formula, functional, remark, hopping activation energy along the base of the step [eV]
isolated Ta adatom at the A-type step (square microfacet) of Zr(0001), RPBE, "the same calculation in r2SCAN+rVV10 missed its lab check on barriers; the adatom is metastable, as it's lower once it enters or rearranges the surface; it may sink or react before it hops; the slab's magnetism may be an artefact", 0.552